Ru: the Ru(0001) surface with 3 N and 2 H added, structure 7b60a3 by r2SCAN -> energy relative to the starting structure -0.28 eV
MoS2: monolayer MoS2 with 3 H added and 1 S removed, structure 5a208f by r2SCAN -> energy relative to the starting structure -1.55 eV